ZrSe2Cl2 [C2/m], atomically thin sheet, 1 layer by r²SCAN+D3(BJ) -> electron affinity (EA) 4.35 eV
Sc2MgCSb [P4/mmm] by HSE06 hybrid DFT -> near-Fermi-level density of states (DOS, window half-width ≈ 0.4 eV) 0.323 states/eV per atom
Ga8P2As5Sb [Pm], Zn substituting for Ga (site 5 of 8), 1 in 16 by r2SCAN meta-GGA -> energy of substitution 0.56 eV
RhCaSb2(100) slab [P4/nmm], 6.5 Å film by HSE06 hybrid DFT (remark: doubtful) -> near-Fermi-level density of states (DOS, window half-width ≈ 0.2 eV) 0.465 states/eV per atom
GaAlAs2 [P1], Te substituting for As (site 1 of 6), 1 in 12 by GGA-PBEsol (remark: doubtful) -> energy of substitution 0.90 eV
RuLaAsO [P4/nmm] by r2SCAN meta-GGA -> average volume per atom 18.2 Å³ per atom
GaInSe3(010) slab [Cc], 11.9 Å film by SOGGA (remark: doubtful: it includes the strain energy of another functional's geometry) -> specific surface energy 0.28 J m-2
WTa(001) slab [P-1], 9.1 Å film by r2SCAN meta-GGA -> specific surface energy 2.85 J m-2